Calculated properties

compound	system	method	Os(5d) character of the hole left by vertical ionisation [%]	Os(6s) character of the hole left by vertical ionisation [%]	O(2p) character of the hole left by vertical ionisation [%]	rms radius of the hole orbital for vertical ionization [Å]
gaseous OsO2	name: osmium dioxide	ωB97M-V//ωB97X-D3(BJ)	70	18	11	1.3